DFT results

clean (0001) surface of ruthenium, reaction Ru(acac)3 → Ru(acac)2* + acac* (Ru(acac)3 = tris(acetylacetonato)ruthenium) at a full inhibitor layer of butanethiol (bound by BuSH → C4H9S* + ½ H2; 5.7 per nm²), less one molecule per cell,, supercell area 1.57 nm², p_gas = 10 Pa
functional: transition-state theory on rev-vdW-DF2//r²SCAN+rVV10
remark: not checked against measurements; a structure isn't fully relaxed; a surface atom is drawn up, over an unknown barrier; from a constrained structure, not a true saddle; with estimated vibrations
log10 of the rate constant of the reaction from the adsorbed state in s⁻¹ (250 °C): -50.5

OH-terminated amorphous HfO2 (6.7 OH nm⁻²), reaction [C6H6N]* + ZrCl4 → Cl* + [C6H6N]ZrCl3 at a full inhibitor layer of aniline (bound by aniline + OH* → C6H6N* + H2O; 4.2 per nm²), supercell area 1.19 nm², p_gas = 10 Pa
functional: transition-state theory on ωB97M-V//r²SCAN+rVV10
remark: not checked against measurements; one patch of a glass that a learned potential made; with estimated vibrations
log10 of the rate constant of the reaction from the adsorbed state in s⁻¹ (250 °C): 1.3

methylated amorphous SiO2 (a model of SiOCH), with 2.8 Si-CH3 and 1.4 OH per nm², carrying the product of O-H* + Ru(dmpd)2 → O-Ru(dmpd)* + Hdmpd, reaction Ru(dmpd)* + H2 → RuH(dmpd)* + H* (with that H on an atom that held the fragment), 1.45 nm² cell, gas at 10 Pa
functional: transition-state theory on rev-vdW-DF2//r²SCAN+rVV10
remark: not checked against measurements; one patch of a glass that a learned potential made; the precursor's own reaction is doubtful; the slab may have a lower form
log10 of the rate constant of the reaction from the adsorbed state in s⁻¹ (250 °C): 3.8

clean (110) surface of tungsten, reaction SiH2I2 → SiH2I* + I* at a full inhibitor layer of butanethiol (bound by BuSH → C4H9S* + ½ H2; 6.1 per nm²), less one molecule per cell,, supercell area 1.48 nm², p_gas = 10 Pa
functional: transition-state theory on optB88-vdW//r²SCAN+rVV10
remark: not checked against measurements; from a constrained structure, not a true saddle; the inhibitors move aside, over an unknown barrier; the reference layer relaxed to a lower form; the top may be a constrained point on the way into the layer; with estimated vibrations
log10 of the rate constant of the reaction from the adsorbed state in s⁻¹ (400 °C): 10.3

clean (111) surface of copper, reaction HfCp(OMe)3 → C8H13HfO3* + H* (by C-H scission; HfCp(OMe)3 = (cyclopentadienyl)trimethoxohafnium), supercell area 0.88 nm², p_gas = 10 Pa
functional: transition-state theory on optB88-vdW//r²SCAN+rVV10
remark: r2SCAN+rVV10 missed its lab check on sticking probabilities; crowded by its periodic images
log10 of the rate constant of the reaction from the adsorbed state in s⁻¹ (250 °C): 1.4
log10 of the reverse rate constant in s⁻¹ (250 °C): 4.7
log10 of the reaction probability per collision (250 °C): -9.4